{"formula": "Rh2VSi (rhodium vanadium silicide)", "sg": "No. 63", "xc": "r2SCAN + spin-orbit coupling", "MAE density [MJ/m³]": 0.33, "magnetic anisotropy ΔE [meV per magnetic atom]": 0.11}